Within HSE06, the complex formed by Sc substituting for Al and Zr substituting for Al in wurtzite AlN (charge 0, spin 1/2, about C1 symmetry, nucleus: Al with 4 N at 1.88 to 1.89 Å, 3.2 Å from the atom with the most spin) (remark: the isotropic part lacks core polarization) is found to have a ²⁷Al principal hyperfine constant Aii (smallest in magnitude) of 15.3 MHz, a ²⁷Al principal hyperfine constant Aii (middle in magnitude) of 15.6 MHz and an aluminum-27 A-tensor principal value with the largest magnitude of 17.7 MHz.